compound  symmetry  method  lattice parameter along the a axis [Å]  c lattice constant [Å]
HfZrNbN3  P-6m2, No. 187  r²SCAN  3.097  16.48